Simulation summary

crystal & space group & case & method & result \\
\hline
PdBi & P63/mmc & (10-10) surface & r²SCAN+rVV10 & surface energy per unit area 0.94 J/m2 \\
rhombohedral potassium yttrium telluride KYTe$_2$ & #166 & - & HSE & calculated min. direct gap 3.03 eV; calculated fundamental gap including spin–orbit effects 1.66 eV \\